DFT results

Calculations on NH on α-cristobalite SiO2(101) with 2.4 trimethylsiloxy and 2.4 OH groups per nm² (non-dissociative adsorption, θ = 0.61 nm⁻²) with r²SCAN+rVV10 (remark: one of several forms of this termination; at best metastable, as a reacted form is lower in r2SCAN+rVV10) yield a shortest hydrogen bond (O-H···N, from the surface's H to the acceptor) of 1.80 Å and a largest change in N-H bond length on adsorption of -0.005 Å.